First-principles data

[DFT (LDA)] Pb₃SSeTe(112̄0) surface (P3m1, no. 156), 4.3-Å-thick slab: surface energy per unit area = 0.3 J/m^2
[DFT-PBE] GaAlAsSb (Pmm2, no. 25), Ti_Al center, 25% Ti doping, -3% biaxial strain in the (001) plane ({001} in the parent tetragonal cell): lattice parameter a = 4.103 angstrom, b-axis length = 4.110 angstrom, unit-cell parameter c = 6.210 angstrom, doped-site bond distance d_avg, averaged over the 4 nearest neighbours = 2.590 angstrom, change in cell volume per atom = 1.155 %
[DFT-PBEsol] CdMg₃Zn₂O₆ (P1, no. 1): mean nearest-neighbour (NN) distance of magnesium for a coordination number of 4 = 1.971 angstrom
[EAM (force field)] TiMo(100) surface (Cmmm, no. 65), 9.5-Å-thick slab: surface energy per unit area = 2.0 J/m^2
[DFT-PBE] ZnCdNi₄O₈ (I4̄m2, no. 119): electronic DOS in a window of about ±0.4 eV centered on the Fermi energy = 0.489 states/eV per atom, spin polarization P close to the Fermi level = 82.82 %, maximum local spin moment = 0.772 μ_B
[DFT (LDA)] ordered Cd₀.₅Hg₀.₅Se(112̄0) surface (P3m1, no. 156), 8.7-Å-thick slab: theoretical lowest direct band-gap energy E_dir = 1.053 eV
[DFT-PBE] HfVSi₄(010) surface (Amm2, no. 38), 7.1-Å-thick slab: electron affinity (EA) = 4.6 eV
[LDA (VWN)] Zr₄Nb₂C₃N₃ (P3̄m1, no. 164), P_C center (next to 6 Zr), 16.7% P-doped: electronic DOS in a window of about ±0.4 eV centered on the Fermi energy = 0.321 states/eV per atom
[HSE06@PBE] rutile SnO2 (P42/mnm), neutral F interstitial, 24-atom cell: theoretical largest eigenvalue gap in the neighborhood of the Fermi level = 1.842 eV, theoretical gap between the highest occupied and lowest unoccupied levels = 1.842 eV, net μ_spin per cell = 1 μ_B, maximum local spin moment = 0.280 μ_B; vs experimental value: undoped SnO2 (rutile, P42/mnm): band gap 3.7 eV
[DFT-PBE] Cu₅Zn₂ (R3̄m, no. 166): electronic DOS in a window of about ±0.4 eV centered on the Fermi energy = 0.291 states/eV per atom
[vdW-DF2] ZrTaCN (R3m, no. 160), Hᵢ⁰ center, calculated in a cell of 28 atoms: electronic DOS in a window of about ±0.4 eV centered on the Fermi energy = 0.306 states/eV per atom
[DFT-PBEsol] TaP(110) surface (I4₁md, no. 109), 8.3-Å-thick slab: work function φ = 4.1 eV
[PW91] MgZr₃(111) surface (Pm3̄m, no. 221), 5.1-Å-thick slab (remark: doubtful: it includes the strain energy of another functional's geometry): surface energy per unit area = 1.4 J/m^2
[DFT-PBEsol] Mg7CdZn2S6Se4 (P1): conduction-band effective mass = 0.20 m0
[DFT-PBEsol] CdHg2S3 (P3m1), neutral Hg vacancy (site 1 of 2), 24-atom cell, from the pure elements: E_f = 2.6 eV
[DFT-r2SCAN] ZrSSe (Cm, no. 8), 2D slab, number of layers: 1: theoretical lowest direct band-gap energy E_dir = 1.137 eV
[DFT-PBE] Li₅SbO₅ (C2/m, no. 12), V_Li⁰ center (site 2 of 3), calculated in a cell of 33 atoms: net μ_spin per cell = 1 μ_B, maximum local spin moment = 0.119 μ_B
[DFT-PBEsol] ordered GaP₀.₅As₀.₅ (R3m, no. 160), V_As⁰ center (site 1 of 2), calculated in a cell of 32 atoms: theoretical gap between the highest occupied and lowest unoccupied levels = 0.000 eV
[PET-OMAD-S (machine-learned potential)] SnWO₅ (Pmc2₁, no. 26): average volume per atom = 16 Å³ per atom
[SCC-DFTB (tight binding)] Ag (Fm-3m), (110) surface, 13.2 Å film: electronic DOS in a window of about ±0.2 eV centered on the Fermi energy = 0.325 states/eV per atom
[DFT-PBEsol] Co2ZnSn (P4/mmm), (110) surface, 8.6 Å film: average distance from each atom to its closest neighbor = 2.499 angstrom, vertical distance between the film's topmost and bottommost nuclei = 7.007 angstrom, smallest interatomic separation = 2.455 angstrom
[rev-vdW-DF2] HfSeTe (P3m1, no. 156), 2D slab, number of layers: 1: electronic DOS in a window of about ±0.2 eV centered on the Fermi energy = 0.255 states/eV per atom
[PBE+D3(BJ)] Li₂BiSbO₆ (R3, no. 146): conduction-band effective mass = 0.47 m0
[DFT-PBEsol] In₂Ga₂AlAs₅(112̄0) surface (R3m, no. 160), 4.1-Å-thick slab: electron affinity (EA) = 3.7 eV